compound & case & functional & remark & result \\
\hline
a-Si3N4 slab terminated by NH2 (4.3 nm⁻²) and NH (4.3 nm⁻²) & tetrakis(dimethylamido)hafnium adsorbed on a full inhibitor layer of butyltrihydroxysilane (bound by Si(nBu)(OH)3 + NH2* → SiC4H11O3* + NH3; 3.4 per nm²), simulation cell cross-section 1.16 nm² & r2SCAN+rVV10 & not checked against measurements; one patch of a glass that a learned potential made; the slab has a lower form & molecular adsorption energy (negative if bound) -0.80 eV \\
Si-terminated fluorite CoSi2(111) under a thin melt-quenched TaN layer & adlayer density 44 atoms/nm², ensemble average of 2 samples, crystal truncated with its outer layer 0.77 Å above the (Co) layer directly beneath, 2D cell area 147 Å² & r²SCAN & not checked against measurements; a learned potential made the layer & fraction of reflected electrons that keep their in-plane wavevector 0.37; fraction of electrons reflected into another band 0.51 \\
clean TiN(100) & reaction [C4H9O3P]H* + Ru(EtCp)2 → [C4H9O3P]Ru(EtCp)* + EtCpH (Ru(EtCp)2 = bis(ethylcyclopentadienyl)ruthenium) at a full inhibitor layer of butylphosphonic acid (bound by BuPO3H2 → PC4H10O3* + ½ H2; 5.6 per nm²), 1.78 nm² surface unit cell, gas-phase pressure of 10 Pa & transition-state theory on rev-vdW-DF2//r2SCAN+rVV10 & not checked against measurements; from a constrained structure, not a true saddle; its electronic state is in doubt; with estimated vibrations & Arrhenius activation energy of the reaction from the adsorbed state (250 °C) 9.30 eV; log10 of the rate constant of the reaction from the adsorbed state in s⁻¹ (250 °C) -76.1 \\
argutite (germanium dioxide) & Cl_O, direction-averaged, q = +1, n_def = 1e20 cm⁻³, carrier-phonon scattering not included & HSE06 (partly with r2SCAN force constants) + T-matrix and Boltzmann transport & the same calculation in r2SCAN missed its lab check on dopants that give free carriers; the defect's scattering is probably a little low; rough, as an atom is too loosely held to be harmonic & lattice thermal conductivity at 200 K 67.0 W/(m K); lattice thermal conductivity at 400 K 30.9 W/(m K); lattice thermal conductivity at 600 K 20.3 W/(m K) \\
gaseous TaFCl & name: chlorofluorotantalum & B2GP-PLYP-D3(BJ)//ωB97X-D3(BJ) & not checked against measurements; a ground state's spin is unsure & vertical ionization energy 8.22 eV; adiabatic ionization energy 7.87 eV; vertical electron affinity 1.45 eV; adiabatic electron affinity 1.47 eV; anion vertical detachment energy 1.53 eV \\
the second transition state in the aqueous oxidation of the Si-Si bond of SiF3-Si(SiH3)3 (a cluster model of silicon) by peracetic acid & 3 further explicit waters, etchant at 1 mol/L, multistep oxidation; at this point: Si-O forms, Si-Si breaks, O-O breaks and H transfer & ωB97M-V/SMD//B3LYP-D4 & - & Si-Si Wiberg bond order (bond to the leaving group) 0.67; intrinsic atomic orbital charge on the central Si 1.75 e; intrinsic atomic orbital charge on the leaving Si -0.21 e \\
amorphous InGaZnO4 & Zn atom (bonded to 4 O; 3.47 Å from the defect) at an O vacancy holding one H (charge -1; as H on metal; the missing O was bonded to 1 In, 1 Ga and 2 Zn; nearest metals Ga at 2.0 Å, In at 2.1 Å, Zn at 2.3 Å, Zn at 2.4 Å and In at 3.6 Å) & r²SCAN & such values missed their lab check; a learned potential made the glass; it may ionize in a larger cell; metals trap two of the electrons, and in HSE06 such forms are almost never as stable as charge +1 & quadrupole coupling C_Q of ⁶⁷Zn -21.6 MHz; field-gradient asymmetry η 0.37 \\
aqueous Si(GeH3)(OH)2-GeH3 + F⁻ reaction (Si–Ge cleavage, SiGe cluster model) & extra explicit waters: 3, etchant: 1 M, mechanism: associative & B3LYP-D4/C-PCM & this method missed its lab check; ωB97M-V's barriers for Ge and SiGe are far above those from measured etch rates & Gibbs energy rise at 25 °C (between the two points that set ωB97M-V's barrier) 51.6 kJ/mol \\